r²SCAN predicts that the (11-20) surface of Hf2VCN2 [P3m1] (4.7 Å film) has a near-Fermi-level density of states (DOS, window half-width ≈ 0.2 eV) of 0.485 states/eV per atom. SevenNet-l3i5 (machine-learned potential) predicts that the hafnium dioxide(010) surface [No. 60] (11.4 Å thick film) has a surface energy of 1.19 J/m^2. r²SCAN+D3(BJ) gives P incorporated on the N sublattice (P_N) (site 3 of 7) in scandium gallium aluminum nitride (ScGa3Al3N7) [No. 8] (1/21 substitution) (remark: doubtful: it includes the strain energy of another functional's geometry) an energy of substitution of 3.22 eV. r²SCAN gives the (11-20) surface of vanadium hafnium niobium carbide (VHfNbC3) [No. 156] (4.7 Å thick film) a ⟨dNN⟩ of 2.090 Å, a film thickness (nucleus to nucleus) of 3.232 Å and a shortest interatomic distance of 1.991 Å. HSE predicts that the iron diindium tetraselenide(101) surface [No. 121] (15.4 Å thick film) (remark: doubtful: this k-mesh is coarse for a metal) has an ionisation energy of 6.29 eV. HISS predicts that Ag6InAl intermetallic [No. 123] has a near-Fermi-level density of states (DOS, window half-width ≈ 0.4 eV) of 0.256 states/eV per atom. r²SCAN predicts that the (11-20) surface of TlMnAsI6 [P312] (7.3 Å film) has a magnetization M of 0.56 μB per atom. r²SCAN predicts that a neutral Sb-site vacancy (V_Sb) (site 1 of 3) in lanthanum palladium gold antimonide (La2Pd3AuSb4) [No. 115] (30-atom supercell) has a near-Fermi-level density of states (DOS, window half-width ≈ 0.4 eV) of 0.385 states/eV per atom. PBEsol+D3(BJ) predicts that the calcium dioxide(100) surface [No. 33] (14.0 Å thick film) has an ionisation energy of 3.76 eV. GGA-PBEsol gives lead fluoride (PbF3) [No. 225] a Poisson's ratio νH in the Hill approximation of 0.366. MACE-MPA-0 (machine-learned potential) gives Zn incorporated on the Ga sublattice (Zn_Ga) in CrPt6Ga intermetallic [No. 123] (1/4 substitution) an energy of substitution of 0.30 eV. r²SCAN+rVV10 predicts that La substituting for Zr in ZrS3 [P21/m] (1 in 8) has a total spin moment ms of the cell of 1 μB and a maximum local spin moment of 0.070 μB. r²SCAN gives Ba2CuZn3Sn4 [P-4m2] a near-Fermi-level density of states (DOS, window half-width ≈ 0.4 eV) of 0.308 states/eV per atom. HSE gives the (11-20) surface of lanthanum nickel copper germanide (La2NiCuGe2) [No. 187] (6.2 Å thick film) (remark: doubtful: it includes the strain energy of another functional's geometry) a surface energy of 1.31 J/m^2. GGA-PBEsol predicts that PdAu5Cu8 intermetallic [No. 65] (remark: doubtful: it relaxed to a cell whose proportions differ from the given one's by over 8%) has a formation enthalpy of -0.04 eV/atom. r²SCAN gives the (001) surface of tantalum nickel germanide (TaNiGe) [No. 62] (3.6 Å thick film) a near-Fermi-level density of states (DOS, window half-width ≈ 0.2 eV) of 0.745 states/eV per atom. r²SCAN gives the (001) surface of CaRhSn2 intermetallic [No. 63] (7.5 Å thick film) a surface energy of 0.95 J/m^2. GGA-PBEsol predicts that Mn substituting for Fe (site 1 of 4) in ScTi3Fe8 [R3m] (1 in 24) (remark: doubtful) has an energy of substitution of 0.16 eV. LDA gives neutral antisite Zr on the Cu sublattice (Zr_Cu) in ZrCu4Zn intermetallic [No. 216] (24-atom supercell) a near-Fermi-level density of states (DOS, window half-width ≈ 0.4 eV) of 0.470 states/eV per atom. HSE12s predicts that the (100) surface of Co3PtNi2 intermetallic [No. 12] (11.4 Å thick film) (remark: doubtful: the run may have ended in a false, metastable or unconverged electronic or spin state) has a magnetization M of 1.54 μB per atom. GGA-PBEsol gives neutral antisite Si on the Pt sublattice (Si_Pt) in cobalt platinum silicide (CoPtSi) [No. 216] (24-atom supercell) a near-Fermi-level density of states (DOS, window half-width ≈ 0.4 eV) of 0.459 states/eV per atom. HSE gives HgGeSe [No. 156] a near-Fermi-level density of states (DOS, window half-width ≈ 0.4 eV) of 0.158 states/eV per atom. r²SCAN+SOC gives NbAl intermetallic [No. 129] a near-Fermi-level density of states (DOS, window half-width ≈ 0.4 eV) of 0.666 states/eV per atom. HSE gives BeZn2Te3 [P3m1] a lattice parameter a of 7.317 Å, a b of 4.225 Å, a c of 10.39 Å, a crystal density of 5.404 g/cm³, a ⟨dNN⟩ of 2.547 Å and an average distance from Te to its 4 nearest neighbors of 2.592 Å.